Calculated properties

1. intermetallic TiNbCu₂ (0 0 1) surface (No. 10), 8.8 Å film: PW91 (remark: doubtful: it includes the strain energy of another functional's geometry) γ_surf 1.93 J m⁻²